Calculated properties

With DFT (r2SCAN), we obtain for ScFeGeH [P4/nmm] a net magnetization of 0.7 μ_B/atom.